According to mBEEF, RbBeAs (P6_3/mmc) has a mean electron effective mass of 0.40 electron masses.
At the PBEsol level, Zr4AgIn3 (P4/mmm) shows an elastic constant C33 of 150.0 GPa, an elastic constant C44 of 82.04 GPa, a Poisson's ratio (Hill average) of 0.294, a longitudinal speed of sound in a polycrystal of 4.631 km/s, a transverse speed of sound in a polycrystal of 2.500 km/s and an elastic Debye temperature of 302.6 K.
According to optPBE-vdW, SnAu2SbBi2 (Cm) (remark: doubtful: it includes the strain energy of another functional's geometry) has a formation energy of 0.0 eV per atom.
Experimentally, unstrained PuSb (NaCl type, Fm-3m) has an ordered moment of 0.75 μB (for Pu, ferromagnetic phase). According to HSE06, plutonium monoantimonide (PuSb) (Fm-3m) (+1.5% isotropic strain within the (001) plane) has a density of states within about 0.2 eV of the Fermi level of 0.168 states/eV per atom, a spin polarisation near the Fermi level of 58.05 % and a largest spin moment on one atom of 4.828 μB.